DFT results

Ag3PSe4 in Pmn21 by G0W0 with the Wannier-Mott model (from r²SCAN) (remark: with the binding by the Wannier-Mott model) -> G0W0-BSE energy of the first direct exciton 1.61 eV
BaPbO2 in C2/c by r2SCAN meta-GGA -> magnetic moment per atom 0.00 μ_B/atom
Co3RuGa4 in Pmmm by r2SCAN meta-GGA -> magnetic moment per atom 0.00 μ_B/atom
α-MnMoO4 by r²SCANh -> maximum atomic magnetic moment μ_max 4.15 μ_B, saturation magnetization 0.00 T, energy by which FM order is favored over the best competing order -8 meV per magnetic atom
ZrNiGa in P-62m by r2SCAN meta-GGA -> formation energy from the elements -0.69 eV per atom
Y2Fe5Ni3B2 in P6mm by r²SCAN+DMFT at 600 K with a fixed double counting -> relative DMFT spectral weight of the magnetic ions at the poorer gap edge (taken as 0 for no gap or a gap set by a wide band) 0.00 %
Mn3RhAs4 in P2/m, (101) slab by r2SCAN meta-GGA -> surface energy γ 0.85 J/m^2
Na2NiH5 in P4/nmm by r2SCAN meta-GGA (remark: the crystal is unstable) -> reaction energy for H2 evolution 0.11 eV per molecule
Ca6ZrS8 in Fm-3m by r2SCAN meta-GGA -> magnetic moment per atom 0.00 μ_B/atom
RbYO2 in R-3m by r2SCAN meta-GGA -> bulk modulus 88 GPa
ZrInSn in Cmcm by r2SCAN meta-GGA -> formation energy from the elements -0.42 eV per atom
Pt4Si in Pbcm, (010) slab by r2SCAN meta-GGA -> surface energy γ 1.42 J/m^2
NaInO in C2/m by the RPA on the volume (on PBEsol's orbitals) -> equilibrium volume V0 within the random phase approximation (RPA) 17.67 Å³ per atom
ordered BeSiAs1.5P0.5 in C2 by AFQMC on cohesion (with the RPA's size correction) -> cohesive energy from auxiliary-field quantum Monte Carlo 3.96 eV per atom, relative correlation contribution to the cohesive energy 42 %
Mg3Ni3MnO8 in R-3m, (11-23) slab by r²SCAN+U (remark: may be polar) -> surface energy γ 1.92 J/m^2
Li2Cd2O3 in R-3m by HSE06 hybrid DFT -> computed smallest valence-to-conduction band separation at the same k-point 2.46 eV